Calculated properties

Within transition-state theory on HSE06-D3(BJ)//r2SCAN+rVV10, the reaction [CHO2]* + Mo(CO)6 → [CHO2]Mo(CO)5* + CO at a full inhibitor layer of HCOOH (bound by HCOOH + OH* → CHO2* + H2O; 4.1 per nm²), less one molecule per cell, on a-SiO₂ (4.1 OH/nm²) (in-plane cell area 1.45 nm², pressure of the gas 10 Pa) (remark: not checked against measurements; from a constrained structure, not a true saddle; one patch of a glass that a learned potential made; the slab has a lower form; with estimated vibrations) is found to have a Arrhenius activation energy of the reaction from the adsorbed state (250 °C) of 1.46 eV, a log10 of the rate constant of the reaction from the adsorbed state in s⁻¹ (250 °C) of -1.1, a log10 of the reverse rate constant in s⁻¹ (250 °C) of 6.5 and a log10 of the reaction probability per collision (250 °C) of -11.0.